Calculated properties

When the Fe–Li complex (Fe_Ga–Li_Ga) in gallium nitride (charge -2, Cs symmetry, local vibrational mode: the 2nd highest of 9, mostly of atoms other than the defect's Li) is calculated with r2SCAN (remark: may lie within the host's longitudinal optical band), the modal KE fraction (N neighbour, 2.03 Å from defect Li) is 0.33, the KE(N)/KE(mode) for N at 2.02 Å from defect Li (higher ratio of 2 such atoms) is 0.12, the modal KE fraction (N neighbour, 2.05 Å from defect Li) is 0.11 and the proportion of the vibrational mode's kinetic energy carried by an N neighbour 2.02 Å away from the Li of the defect (lesser share of 2 such neighbours) is 0.11.